HSE06//r2SCAN+rVV10 gives the removal of one surface atom as MoO3(g) on MoS2 (monolayer) after 1:2 replacement of sulfur by oxygen (2.9 S nm⁻² replaced) (lateral cell area of 1.40 nm²) (remark: not checked against measurements; a rebuilt layer, which a real surface needn't reach; an upper bound; this coverage is unstable against its neighbours, or a lower structure was missed) an energy of removal at the most favourable site found, using surface ligands where any are needed of 4.68 eV.